## Mg4CuPdGe2 (space group P-6m2)
PET-OMat-S (machine-learned potential) results
remark: without LO-TO splitting
top optical phonon: 297 cm⁻¹

## MgAg2Cd (space group P4/mmm)
rMGGAC results
remark: doubtful
mean Fermi velocity: 12.54 10⁵ m/s

## Sr₅CaCd₄ (space group P4/mmm, #123), ε_biax = -1% in the (001) plane
SevenNet-0 (machine-learned potential) results
volume: 36.9 Å³ per atom

## SrAg3Al2 (space group P6/mmm)
r2SCAN+SOC results
volume: 20.6 Å³ per atom

## Hg3S2Te (space group Imm2)
PBEsol results
remark: doubtful: it relaxed to a cell whose proportions differ from the given one's by over 8%
volume: 28.3 Å³ per atom

## Ge₂TiSnO₆ (space group Fm3̄m, #225)
HSEsol results
computed smallest direct gap: 3.067 eV

## Co₆ZrSi₄ (space group P6̄m2, #187)
PBEsol results
density of states within about 0.4 eV of the Fermi level: 0.651 states/eV per atom

## La₆IrO₁₂ (space group R3̄, #148), ε_biax = +1% in the (0001) plane
r2SCAN results
strain normal to the (0001) plane: -0.827 %